{"compound": "orthorhombic Ca3TeSe2", "space_group": "Immm, orthorhombic", "method": "r2SCAN+rVV10", "formation energy [eV per atom]": -2.17}
{"compound": "orthorhombic MgAlO(BO3)", "space_group": "Ccc2, orthorhombic", "method": "r2SCAN meta-GGA", "magnetic moment [μB per atom]": 0.00}
{"compound": "trigonal K2PtC2", "space_group": "P-3m1, trigonal", "method": "Boltzmann equation in r2SCAN", "share of the lattice thermal conductivity that is tunnelling between modes at 300 K by the Boltzmann equation in r2SCAN [%]": 2.00, "ratio of the best direction's lattice thermal conductivity to the worst's at 300 K by the Boltzmann equation in r2SCAN": 9.12, "lattice thermal conductivity in its worst direction at 300 K by the Boltzmann equation in r2SCAN [W/(m K)]": 2.31, "mean width of the phonons, as a share of their frequency, in r2SCAN at 300 K [%]": 2.4, "mean lattice thermal conductivity in r2SCAN at 300 K [W/(m K)]": 8.56}
{"compound": "orthorhombic Mg6GaGe2", "space_group": "Immm, orthorhombic", "method": "Meep, on r2SCAN", "wire-grid extinction ratio at 365 nm [dB]": 38.7, "wire-grid transmittance at 365 nm [%]": 70}